DFT-HSE06 gives Na₂TaNbSe₃Te [Cm] (remark: doubtful: it includes the strain energy of another functional's geometry) an energy of mixing from Na2Nb2Se3Te and Na2Ta2Se3Te in the P3m1 structure of -1.709 meV/atom.